Relaxed structures from a DFT study of interstitial F in Zn4SeS3 (P-43m)

They can include metastable forms and reference structures, such as a clean host or a free molecule. Learned potentials proposed many of the starting structures, and made any amorphous part.

A periodic cell (FS18Se6Zn24, net moment 1 μB), relaxed in HSE06 with forces of up to 0.18 eV/Å left:
49
Lattice="-5.4591 -5.4591 5.4591 -5.4591 5.4591 5.4591 -5.4591 0 -10.9182" pbc="T T T"
Zn -6.838 -1.371 -9.5
Zn -6.907 1.355 -6.839
S -8.174 -2.744 -5.596
Se -10.912 -0.019 -5.457
S -8.211 2.731 -5.483
Se -10.892 -5.397 -5.434
Se -5.474 -0.045 -5.445
Zn -9.533 1.423 -4.077
Zn -9.413 -3.971 -3.96
Zn -6.941 -1.492 -3.97
Zn -4.072 1.356 -4.02
S -11.057 -2.746 -2.726
F -8.193 -2.744 -2.743
S -2.685 0.004 -2.695
S -8.187 0.114 -2.733
S -10.924 2.727 -2.739
S -5.442 2.721 -2.721
Zn -6.945 -3.985 -1.492
Zn -9.431 -1.492 -1.487
Zn -12.299 1.348 -1.452
Zn -4.011 -1.4 -1.387
Zn -6.841 1.426 -1.386
Zn -9.524 3.995 -1.372
Se -10.903 -0.043 -0.025
Se -5.461 -0.014 -0.006
S -8.158 2.729 0.028
S -8.201 -2.745 0.115
Zn -12.297 -1.466 1.374
Zn -6.861 -1.398 1.427
Zn -9.479 1.361 1.38
Zn -4.081 1.411 1.385
Zn -6.829 4.096 1.388
S -5.455 -2.73 2.717
S -13.653 -0.142 2.717
S -2.752 0.001 2.705
S -10.787 2.724 2.722
S -5.458 2.75 2.735
S -8.165 0.006 2.753
Zn -4.069 -1.398 4.018
Zn -6.853 -4.009 4.066
Zn -9.547 -1.359 4.055
Zn -6.839 1.408 4.07
S -8.229 -2.719 5.434
Se -10.953 0.063 5.418
S -8.147 2.745 5.477
Zn -6.91 -1.403 6.832
Zn -9.529 1.413 6.83
S -8.215 -0.002 8.154
Zn -9.519 -1.371 9.517

A periodic cell (FS18Se6Zn24, charge -1), relaxed in HSE06 with forces of up to 0.13 eV/Å left:
49
Lattice="-5.4591 -5.4591 5.4591 -5.4591 5.4591 5.4591 -5.4591 0 -10.9182" pbc="T T T"
Zn -6.834 -1.372 -9.521
Zn -6.876 1.367 -6.846
S -8.178 -2.741 -5.579
Se -10.911 -0.015 -5.459
S -8.199 2.732 -5.486
Se -10.881 -5.423 -5.429
Se -5.493 -0.04 -5.426
Zn -9.523 1.437 -4.072
Zn -9.435 -3.981 -3.981
Zn -6.929 -1.476 -3.979
Zn -4.072 1.362 -4.037
S -11.037 -2.738 -2.734
F -8.187 -2.726 -2.739
S -2.705 -0.003 -2.708
S -8.19 0.117 -2.73
S -10.929 2.729 -2.737
Zn -6.936 -3.99 -1.48
Zn -9.452 -1.473 -1.475
Zn -4.018 -1.407 -1.385
Zn -12.303 1.364 -1.428
Zn -6.849 1.436 -1.397
Zn -9.538 4.04 -1.375
Se -10.883 -0.037 -0.038
Se -5.464 -0.017 -0.007
S -8.172 2.731 0.016
S -8.196 -2.743 0.11
Zn -12.3 -1.417 1.37
Zn -6.86 -1.404 1.426
Zn -9.496 1.37 1.381
Zn -4.072 1.402 1.38
Zn -6.843 4.083 1.39
S -10.904 -2.727 2.728
S -5.456 -2.737 2.724
S -13.649 -0.121 2.728
S -8.169 0.004 2.747
S -2.748 0.004 2.703
S -10.796 2.719 2.731
S -5.457 2.736 2.726
Zn -4.056 -1.403 4.027
Zn -6.839 -4.065 4.074
Zn -9.539 -1.375 4.054
Zn -6.843 1.402 4.071
S -8.21 -2.731 5.429
Se -10.95 0.031 5.422
S -8.161 2.728 5.482
Zn -6.898 -1.406 6.842
Zn -9.535 1.393 6.837
S -8.211 -0.002 8.162
Zn -9.533 -1.376 9.522

A periodic cell (FS18Se6Zn24, charge +1), relaxed in DD-RSH-CAM with forces of up to 0.21 eV/Å left:
49
Lattice="-5.4591 -5.4591 5.4591 -5.4591 5.4591 5.4591 -5.4591 0 -10.9182" pbc="T T T"
S -8.015 0.014 -8.208
Zn -9.36 -1.313 -6.857
Zn -6.814 1.43 -6.763
S -8.278 2.751 -5.471
S -8.239 -2.809 -5.437
Se -10.885 -0.063 -5.43
Se -5.403 -0.042 -5.388
F -10.491 5.269 -4.666
Zn -12.205 4.102 -4.155
Zn -6.867 -1.473 -4.062
Zn -9.48 -4.173 -3.962
Zn -9.518 1.373 -4.037
Zn -12.304 -1.332 -3.921
S -8.178 -0.057 -2.759
S -10.904 -2.783 -2.728
S -2.631 -0.328 -2.724
S -10.926 2.716 -2.744
S -13.696 -0.007 -2.609
Zn -6.832 1.337 -1.475
Zn -6.848 -4.105 -1.366
Zn -4.079 -1.654 -1.359
Zn -9.498 -1.443 -1.418
Zn -12.298 1.409 -1.369
Zn -9.524 4.019 -1.407
Se -1.045 -0.162 -1.127
Se -5.353 -0.022 -0.124
S -8.203 2.607 -0.076
S -8.145 -2.74 0.015
Se -10.925 -0.068 -0.036
Zn -6.831 -1.286 1.291
Zn -3.945 1.27 1.345
Zn -6.775 3.788 1.274
Zn -9.478 -4.021 1.408
Zn -12.331 -1.432 1.371
Zn -9.532 1.325 1.357
S -5.305 -2.505 2.599
S -10.89 -2.741 2.72
S -8.19 -0.03 2.7
S -5.423 2.506 2.664
S -10.937 2.62 2.701
S -13.586 -0.071 2.791
Zn -9.587 -1.322 4.04
Zn -4.196 3.99 3.971
Zn -6.847 1.29 4.076
Zn -6.65 -3.27 4.196
Se -10.952 -0.023 5.531
S -8.141 2.598 5.519
S -8.262 -2.55 5.557
Zn -9.508 1.325 6.91

A periodic cell (FS18Se6Zn24, net moment 1 μB), relaxed in DD-RSH-CAM:
49
Lattice="-5.4591 -5.4591 5.4591 -5.4591 5.4591 5.4591 -5.4591 0 -10.9182" pbc="T T T"
Zn -6.855 -1.382 -9.443
Zn -6.883 1.339 -6.81
S -8.192 -2.775 -5.607
Se -10.911 -0.011 -5.459
S -8.197 2.728 -5.476
Se -10.911 -5.426 -5.444
Se -5.502 -0.063 -5.407
Zn -9.527 1.423 -4.068
Zn -6.951 -1.512 -3.954
Zn -4.086 1.344 -4.031
Zn -9.351 -3.926 -3.905
S -11.07 -2.773 -2.759
F -8.198 -2.74 -2.747
S -2.682 0.002 -2.683
S -8.187 0.106 -2.732
S -10.915 2.73 -2.726
Zn -6.952 -3.967 -1.5
Zn -9.413 -1.515 -1.504
Zn -14.918 -1.377 -1.41
Zn -4.023 -1.403 -1.381
Zn -12.28 1.336 -1.444
Zn -6.847 1.434 -1.393
Zn -9.539 4.028 -1.34
Se -10.876 -0.065 -0.065
Se -5.462 -0.005 -0.003
S -8.161 2.731 0.031
S -8.204 -2.761 0.112
Zn -12.268 -1.437 1.357
Zn -6.875 -1.391 1.406
Zn -9.504 1.353 1.359
Zn -4.087 1.416 1.389
Zn -6.836 4.097 1.389
S -10.898 -2.734 2.733
S -5.458 -2.723 2.703
S -13.658 -0.155 2.71
S -8.165 0.02 2.742
S -2.762 0.017 2.723
S -10.789 2.713 2.73
S -5.453 2.771 2.753
Zn -4.08 -1.4 4.025
Zn -9.55 -1.348 4.038
Zn -6.868 -3.975 4.051
Zn -6.841 1.409 4.071
S -8.24 -2.713 5.43
Se -10.962 0.048 5.407
S -8.135 2.758 5.485
Zn -6.905 -1.4 6.811
Zn -9.541 1.409 6.807
S -8.204 0.009 8.136

A periodic cell (FS18Se6Zn24, charge -1), relaxed in DD-RSH-CAM with forces of up to 0.16 eV/Å left:
49
Lattice="-5.4591 -5.4591 5.4591 -5.4591 5.4591 5.4591 -5.4591 0 -10.9182" pbc="T T T"
Zn -6.831 -1.365 -9.52
Zn -6.878 1.36 -6.837
S -8.175 -2.744 -5.589
Se -10.908 -0.012 -5.457
S -8.205 2.734 -5.49
Se -10.866 -5.407 -5.412
Se -5.505 -0.052 -5.413
Zn -9.525 1.439 -4.071
Zn -9.418 -3.97 -3.967
Zn -6.941 -1.494 -3.97
Zn -4.078 1.352 -4.037
S -11.046 -2.744 -2.733
F -8.187 -2.726 -2.738
S -2.7 -0.002 -2.702
S -8.187 0.12 -2.733
S -10.933 2.732 -2.738
Zn -6.953 -3.976 -1.496
Zn -9.438 -1.489 -1.49
Zn -4.018 -1.407 -1.383
Zn -12.298 1.354 -1.432
Zn -6.851 1.44 -1.395
Zn -9.543 4.035 -1.368
Se -10.874 -0.048 -0.049
Se -5.465 -0.008 -0.01
S -8.171 2.735 0.025
S -8.2 -2.747 0.118
Zn -12.293 -1.425 1.363
Zn -6.858 -1.403 1.422
Zn -9.496 1.36 1.374
Zn -4.073 1.407 1.38
Zn -6.841 4.09 1.388
S -10.9 -2.73 2.73
S -5.459 -2.739 2.725
S -13.647 -0.137 2.727
S -8.164 0.005 2.749
S -2.749 0.007 2.704
S -10.787 2.715 2.729
S -5.457 2.742 2.726
Zn -4.058 -1.403 4.026
Zn -6.832 -4.065 4.083
Zn -9.543 -1.366 4.053
Zn -6.841 1.406 4.073
S -8.217 -2.727 5.424
Se -10.964 0.052 5.409
S -8.157 2.732 5.486
Zn -6.897 -1.408 6.836
Zn -9.54 1.396 6.831
S -8.215 -0.004 8.154
Zn -9.534 -1.369 9.525

A periodic cell (FS18Se6Zn24, atomic moments summing to 0.7 μB), relaxed in r2SCAN with forces of up to 0.11 eV/Å left:
49
Lattice="-5.4591 -5.4591 5.4591 -5.4591 5.4591 5.4591 -5.4591 0 -10.9182" pbc="T T T"
Zn -6.828 -1.356 -9.499
Zn -6.899 1.358 -6.834
S -8.188 -2.748 -5.601
Se -10.909 -0.021 -5.46
S -8.212 2.725 -5.485
Se -10.878 -5.408 -5.417
Se -5.47 -0.044 -5.433
Zn -9.525 1.417 -4.07
Zn -6.936 -1.487 -3.991
Zn -4.067 1.357 -4.023
Zn -9.406 -3.955 -3.94
F -8.216 -2.753 -2.762
S -11.067 -2.738 -2.726
S -2.685 -0.012 -2.702
S -8.181 0.107 -2.731
S -10.929 2.718 -2.743
Zn -6.938 -3.983 -1.483
Zn -9.443 -1.486 -1.482
Zn -14.979 -1.361 -1.395
Zn -4.008 -1.397 -1.376
Zn -12.305 1.349 -1.439
Zn -6.846 1.43 -1.395
Zn -9.533 4.012 -1.385
Se -10.89 -0.037 -0.027
Se -5.468 -0.013 -0.003
S -8.167 2.734 0.016
S -8.199 -2.743 0.11
Zn -12.288 -1.456 1.362
Zn -6.87 -1.397 1.428
Zn -9.492 1.381 1.379
Zn -4.086 1.412 1.384
Zn -6.833 4.083 1.383
S -10.897 -2.732 2.734
S -5.467 -2.738 2.721
S -13.635 -0.144 2.722
S -8.173 0.012 2.744
S -2.754 0.012 2.704
S -10.794 2.736 2.73
S -5.461 2.747 2.744
Zn -4.078 -1.399 4.009
Zn -6.832 -4.047 4.084
Zn -9.532 -1.365 4.053
Zn -6.839 1.403 4.075
S -8.216 -2.736 5.429
Se -10.946 0.045 5.416
S -8.141 2.744 5.481
Zn -6.914 -1.403 6.828
Zn -9.538 1.415 6.825
S -8.215 0.006 8.152
